With RPBE, we obtain for an O vacancy near the interface of Al2O3 on As-terminated GaAs(001) (1.8 Å into the amorphous Al2O3 from interface 1, the upper As-terminated (001) face of GaAs against Al2O3, total charge 0, reaction: the O vacancy + H2 → 2 H on its cations) (remark: one path at one site in one model; not checked against measurements) a reaction energy (final less initial state) of -0.31 eV.

With r2SCAN, we obtain for a T4-type C adatom (directly above a second-layer C) with a dangling bond backed by three Si, near SiO2 on the polar faces of 4H-SiC (0.5 Å into the amorphous SiO2 from interface 1, the Si face, (0001), of 4H-SiC against SiO2, total charge 0, reaction: among the atoms of C• + H2O, a step that breaks Si-C and O-H and forms C-H) (remark: one path at one site in one model; the start is hardly a minimum; not checked against measurements) a reaction energy (final less initial state) of -3.30 eV.

With RPBE, we obtain for dangling bond on a silicon atom with two Si and one O nearest neighbors, in the vicinity of the HfO2/Si(001) interface (0.4 Å into the Si from interface 1, the upper (001) face of Si against HfO2, total charge 0, reaction: Si-F + H2O → Si-OH + HF) (remark: one path at one site in one model; an end point may not be fully relaxed; not checked against measurements) a reaction energy (final less initial state) of 0.50 eV.